First-principles data

According to DFT (r2SCAN), Al₂Pd₃Ti₄ [C2/m] has a mean Bader atomic volume of titanium of 11.6 Å^3, a mean Bader atomic volume of palladium of 22.4 Å^3 and a mean Bader atomic volume of aluminum of 12.9 Å^3. At the DFT (r2SCAN) level, Ca2Pd2GaAl [Ibam] shows a mean Bader atomic volume of calcium of 15.5 Å^3, a mean Bader atomic volume of palladium of 35.1 Å^3, a mean Bader atomic volume of gallium of 17.2 Å^3 and a mean Bader atomic volume of aluminum of 9.8 Å^3. According to DFT (r2SCAN), Zn₂RuY [P2₁/m] has a mean Bader atomic volume of yttrium of 15.4 Å^3, a mean Bader atomic volume of ruthenium of 22.1 Å^3 and a mean Bader atomic volume of zinc of 16.5 Å^3. According to r²SCAN+U, Mo₂MgBa₃O₉ [C2] has a mean Bader atomic volume of barium of 21.1 Å^3, a mean Bader atomic volume of magnesium of 4.7 Å^3, a mean Bader atomic volume of molybdenum of 9.3 Å^3 and a mean Bader atomic volume of oxygen of 12.8 Å^3. At the DFT (r2SCAN) level, LaYRuCu [F-43m] shows a mean Bader atomic volume of lanthanum of 21.4 Å^3, a mean Bader atomic volume of yttrium of 16.0 Å^3, a mean Bader atomic volume of ruthenium of 28.2 Å^3 and a mean Bader atomic volume of copper of 20.7 Å^3. According to DFT (r2SCAN), CaAl4O7 [C2/c] has a mean Bader atomic volume of calcium of 12.2 Å^3, a mean Bader atomic volume of aluminum of 3.5 Å^3 and a mean Bader atomic volume of oxygen of 17.4 Å^3. At the DFT (r2SCAN) level, PtSc₂P [Amm2] shows a mean Bader atomic volume of scandium of 10.7 Å^3, a mean Bader atomic volume of platinum of 27.2 Å^3 and a mean Bader atomic volume of phosphorus of 23.8 Å^3. According to r²SCAN+rVV10, TiY₃Li₃Te₈ [R3̄m] has a mean Bader atomic volume of lithium of 4.1 Å^3, a mean Bader atomic volume of yttrium of 16.2 Å^3, a mean Bader atomic volume of titanium of 11.6 Å^3 and a mean Bader atomic volume of tellurium of 45.4 Å^3. According to DFT (r2SCAN), Au₅Sb₃ [P4/mmm] has a mean Bader atomic volume of gold of 21.8 Å^3 and a mean Bader atomic volume of antimony of 22.7 Å^3. At the DFT (r2SCAN) level, TaB3 [C2/m] shows a mean Bader atomic volume of tantalum of 11.4 Å^3 and a mean Bader atomic volume of boron of 7.6 Å^3. According to r²SCAN+rVV10, LaCaPS [R3m] has a mean Bader atomic volume of calcium of 14.0 Å^3, a mean Bader atomic volume of lanthanum of 21.7 Å^3, a mean Bader atomic volume of phosphorus of 34.4 Å^3 and a mean Bader atomic volume of sulfur of 32.6 Å^3. According to DFT (r2SCAN), Ti₂ScAg₂S₆ [P3̄1m] has a mean Bader atomic volume of silver of 18.2 Å^3, a mean Bader atomic volume of scandium of 9.8 Å^3, a mean Bader atomic volume of titanium of 9.2 Å^3 and a mean Bader atomic volume of sulfur of 24.8 Å^3.